Simulation summary

We ran r2SCAN+rVV10 on the reaction AsH3(g) → AsH2* + H* (dissociative adsorption) at the two atoms of one dimer (bare Ge and bare Ge) on otherwise H-terminated Ge(001)-(2×1) (2.56 nm² simulation cell) and found that its d_As-Ge (new bond, final state) is 2.44 Å and its d_H-Ge (new bond, final state) is 1.54 Å.